Simulation summary

1. CuNi (space group C2/m, #12): DFT-PBEsol mean atomic volume 10.8 Å³ per atom
2. MoO3-II (space group P21/m), sheet, 1 layer: rev-vdW-DF2 mean nearest-neighbour distance 1.769 Å, thickness between the outermost atoms 6.321 Å, lattice parameter a 3.689 Å, unit-cell edge length b 3.876 Å